Computed values

PdSe in P42/m | r2SCAN+rVV10 | daylight transmittance at a film thickness of 10 nm: 26 % | plasmonic FOM (−Re ε/Im ε) at 633 nm: 0.00 | reflectivity at 633 nm: 49 % | reflectance contrast between polarisations at 633 nm: 0 points
zinc blende SnGe | r2SCAN+rVV10 | daylight transmittance at a film thickness of 10 nm: 29 % | plasmonic FOM (−Re ε/Im ε) at 633 nm: 0.00 | reflectivity at 633 nm: 46 % | reflectance contrast between polarisations at 633 nm: 0 points | color coordinate difference a* − b*: 5.8
barium bismuth oxide (BaBi<sub>2</sub>O<sub>5</sub>) in Cmcm, orthorhombic | r²SCAN | daylight transmittance at a film thickness of 10 nm: 87 % | plasmonic FOM (−Re ε/Im ε) at 633 nm: 0.00 | reflectivity at 633 nm: 31 % | reflectance contrast between polarisations at 633 nm: 57 points | mean interband contribution to Im ε between 800 and 2500 nm: 10.3 | average 700–1350 nm optical absorption per particle volume for a small spherical nanoparticle in water: 6.3 μm² per μm³
Y<sub>2</sub>CH<sub>2</sub> in P-3m1, trigonal | r²SCAN | daylight transmittance at a film thickness of 10 nm: 52 % | plasmonic FOM (−Re ε/Im ε) at 633 nm: 0.00 | reflectivity at 633 nm: 34 % | reflectance contrast between polarisations at 633 nm: 0 points
B20 CoSi | r²SCAN | daylight transmittance at a film thickness of 10 nm: 28 % | plasmonic FOM (−Re ε/Im ε) at 633 nm: 0.00 | reflectivity at 633 nm: 42 % | reflectance contrast between polarisations at 633 nm: 0 points | color coordinate difference a* − b*: -4.5
Er2 Se1 Te1 in R3m, rhombohedral | r2SCAN+rVV10 | daylight transmittance at a film thickness of 10 nm: 51 % | plasmonic FOM (−Re ε/Im ε) at 633 nm: 0.35 | reflectivity at 633 nm: 57 % | reflectance contrast between polarisations at 633 nm: 7 points
S1 Sb4 Te2 in R-3m, rhombohedral | r2SCAN+rVV10 | daylight transmittance at a film thickness of 10 nm: 9 % | plasmonic FOM (−Re ε/Im ε) at 633 nm: 0.00 | reflectivity at 633 nm: 59 % | reflectance contrast between polarisations at 633 nm: 5 points | mean interband contribution to Im ε between 800 and 2500 nm: 20.0 | average 700–1350 nm optical absorption per particle volume for a small spherical nanoparticle in water: 2.0 μm² per μm³
titanium sulfide (TiS) in P-6m2, hexagonal | r2SCAN+rVV10 | daylight transmittance at a film thickness of 10 nm: 25 % | plasmonic FOM (−Re ε/Im ε) at 1550 nm: 0.00 | reflectivity at 1550 nm: 51 % | reflectance contrast between polarisations at 1550 nm: 4 points
Bi4 Ge1 Se4 in P-3m1, trigonal | r2SCAN+D4 | daylight transmittance at a film thickness of 10 nm: 13 % | photon-energy span of the hyperbolic band: 0.00 eV | chroma C*: 5 | L*: 80 | redness (a*): 0.00 | CIELAB b*: -5
Cr-Ga compound Cr<sub>5</sub>Ga in Cmmm, orthorhombic | r²SCAN | daylight transmittance at a film thickness of 10 nm: 23 % | plasmonic FOM (−Re ε/Im ε) at 633 nm: 0.00 | reflectivity at 633 nm: 50 % | reflectance contrast between polarisations at 633 nm: 5 points | mean interband contribution to Im ε between 800 and 2500 nm: 29.0 | average 700–1350 nm optical absorption per particle volume for a small spherical nanoparticle in water: 3.2 μm² per μm³
Sb10 Se3 in R-3m, rhombohedral | r²SCAN | daylight transmittance at a film thickness of 10 nm: 10 % | plasmonic FOM (−Re ε/Im ε) at 633 nm: 0.00 | reflectivity at 633 nm: 63 % | reflectance contrast between polarisations at 633 nm: 6 points | mean interband contribution to Im ε between 800 and 2500 nm: 28.7 | average 700–1350 nm optical absorption per particle volume for a small spherical nanoparticle in water: 2.4 μm² per μm³
stannite-type Cu2HgSnTe4 | r2SCAN+rVV10 | daylight transmittance at a film thickness of 10 nm: 44 % | plasmonic FOM (−Re ε/Im ε) at 1064 nm: 0.00 | reflectivity at 1064 nm: 43 % | reflectance contrast between polarisations at 1064 nm: 4 points
Cu2 Ge1 S1 Te3 Zn1 in Cm, monoclinic | r2SCAN+rVV10 | daylight transmittance at a film thickness of 10 nm: 54 % | plasmonic FOM (−Re ε/Im ε) at 633 nm: 0.00 | reflectivity at 633 nm: 29 % | reflectance contrast between polarisations at 633 nm: 3 points | mean interband contribution to Im ε between 800 and 2500 nm: 6.1 | average 700–1350 nm optical absorption per particle volume for a small spherical nanoparticle in water: 4.0 μm² per μm³
zinc chromium telluride (ZnCr<sub>2</sub>Te<sub>4</sub>) in Fd-3m, cubic | r²SCAN | daylight transmittance at a film thickness of 10 nm: 35 % | plasmonic FOM (−Re ε/Im ε) at 633 nm: 0.00 | reflectivity at 633 nm: 38 % | reflectance contrast between polarisations at 633 nm: 0 points | mean interband contribution to Im ε between 800 and 2500 nm: 3.0 | average 700–1350 nm optical absorption per particle volume for a small spherical nanoparticle in water: 2.08 μm² per μm³
samarium manganese silicide (SmMnSi) in P4/nmm, tetragonal | r²SCAN | daylight transmittance at a film thickness of 10 nm: 26 % | plasmonic FOM (−Re ε/Im ε) at 633 nm: 0.00 | reflectivity at 633 nm: 50 % | reflectance contrast between polarisations at 633 nm: 5 points | mean interband contribution to Im ε between 800 and 2500 nm: 24.6 | average 700–1350 nm optical absorption per particle volume for a small spherical nanoparticle in water: 4.2 μm² per μm³
hafnium selenide (Hf<sub>4</sub>Se) in I-42d, tetragonal | r²SCAN | daylight transmittance at a film thickness of 10 nm: 20 % | plasmonic FOM (−Re ε/Im ε) at 633 nm: 0.00 | reflectivity at 633 nm: 55 % | reflectance contrast between polarisations at 633 nm: 4 points | mean interband contribution to Im ε between 800 and 2500 nm: 36.9 | average 700–1350 nm optical absorption per particle volume for a small spherical nanoparticle in water: 4.0 μm² per μm³
lanthanum aluminum carbide (La<sub>3</sub>AlC<sub>3</sub>) in Pnma, orthorhombic | r²SCAN | daylight transmittance at a film thickness of 10 nm: 29 % | plasmonic FOM (−Re ε/Im ε) at 633 nm: 0.00 | reflectivity at 633 nm: 44 % | reflectance contrast between polarisations at 633 nm: 4 points | mean interband contribution to Im ε between 800 and 2500 nm: 8.3 | average 700–1350 nm optical absorption per particle volume for a small spherical nanoparticle in water: 2.76 μm² per μm³
indium bismuth antimonide (In<sub>2</sub>BiSb) in I-42d, tetragonal | r²SCAN | daylight transmittance at a film thickness of 10 nm: 37 % | plasmonic FOM (−Re ε/Im ε) at 633 nm: 0.00 | reflectivity at 633 nm: 42 % | reflectance contrast between polarisations at 633 nm: 0 points
La2BiN in P4/nmm | r²SCAN | daylight transmittance at a film thickness of 10 nm: 39 % | plasmonic FOM (−Re ε/Im ε) at 633 nm: 0.00 | reflectivity at 633 nm: 36 % | reflectance contrast between polarisations at 633 nm: 4 points
C11b FeAl<sub>2</sub> | r²SCAN | daylight transmittance at a film thickness of 10 nm: 16 % | plasmonic FOM (−Re ε/Im ε) at 633 nm: 0.00 | reflectivity at 633 nm: 52 % | reflectance contrast between polarisations at 633 nm: 3 points | color coordinate difference a* − b*: 2.7
Pr-Cu-Al compound Pr<sub>2</sub>Cu<sub>5</sub>Al<sub>5</sub> in Pmmm, orthorhombic | r²SCAN | daylight transmittance at a film thickness of 10 nm: 20.3 % | reflectivity at 555 nm: 53 % | reflectance contrast between polarisations at 555 nm: 8 points
bismuth indium sulfide (BiInS<sub>2</sub>) in P2<sub>1</sub>/m, monoclinic | r2SCAN+rVV10 | daylight transmittance at a film thickness of 10 nm: 43 % | plasmonic FOM (−Re ε/Im ε) at 633 nm: 0.00 | reflectivity at 633 nm: 35 % | reflectance contrast between polarisations at 633 nm: 5 points | mean interband contribution to Im ε between 800 and 2500 nm: 1.6 | average 700–1350 nm optical absorption per particle volume for a small spherical nanoparticle in water: 1.49 μm² per μm³
Hg3 Se1 Te2 in Imm2, orthorhombic | r2SCAN+rVV10 | daylight transmittance at a film thickness of 10 nm: 38 % | plasmonic FOM (−Re ε/Im ε) at 633 nm: 0.00 | reflectivity at 633 nm: 40 % | reflectance contrast between polarisations at 633 nm: 2 points | color coordinate difference a* − b*: -6.5
yttrium aluminum carbide (Y<sub>3</sub>AlC) in Pm-3m, cubic | r²SCAN | daylight transmittance at a film thickness of 10 nm: 24 % | plasmonic FOM (−Re ε/Im ε) at 633 nm: 0.00 | reflectivity at 633 nm: 43 % | reflectance contrast between polarisations at 633 nm: 0 points | mean interband contribution to Im ε between 800 and 2500 nm: 17.4 | average 700–1350 nm optical absorption per particle volume for a small spherical nanoparticle in water: 4.9 μm² per μm³
strontium iridium oxide (Sr<sub>4</sub>Ir<sub>6</sub>O<sub>19</sub>) in I23, cubic | r²SCAN | daylight transmittance at a film thickness of 10 nm: 88 % | plasmonic FOM (−Re ε/Im ε) at 633 nm: 0.78 | reflectivity at 633 nm: 45 % | reflectance contrast between polarisations at 633 nm: 0 points | mean interband contribution to Im ε between 800 and 2500 nm: 21.8 | average 700–1350 nm optical absorption per particle volume for a small spherical nanoparticle in water: 17.1 μm² per μm³
As3 In4 Sb1 in P-43m, cubic | r2SCAN+rVV10 | daylight transmittance at a film thickness of 10 nm: 36 % | plasmonic FOM (−Re ε/Im ε) at 633 nm: 0.00 | reflectivity at 633 nm: 41 % | reflectance contrast between polarisations at 633 nm: 0 points
magnesium tantalum nitride (MgTa<sub>2</sub>N<sub>3</sub>) in P6<sub>3</sub>/mcm, hexagonal | r²SCAN | daylight transmittance at a film thickness of 10 nm: 27 % | plasmonic FOM (−Re ε/Im ε) at 633 nm: 0.00 | reflectivity at 633 nm: 46 % | reflectance contrast between polarisations at 633 nm: 5 points
strontium bismuth oxide (SrBi<sub>3</sub>O<sub>6</sub>) in R-3, rhombohedral | r2SCAN+rVV10 | daylight transmittance at a film thickness of 10 nm: 79 % | plasmonic FOM (−Re ε/Im ε) at 633 nm: 0.00 | reflectivity at 633 nm: 18 % | reflectance contrast between polarisations at 633 nm: 2 points
S3 Sb10 in R-3m, rhombohedral | r²SCAN | daylight transmittance at a film thickness of 10 nm: 12 % | plasmonic FOM (−Re ε/Im ε) at 633 nm: 0.00 | reflectivity at 633 nm: 59 % | reflectance contrast between polarisations at 633 nm: 7 points | mean interband contribution to Im ε between 800 and 2500 nm: 21.9 | average 700–1350 nm optical absorption per particle volume for a small spherical nanoparticle in water: 2.5 μm² per μm³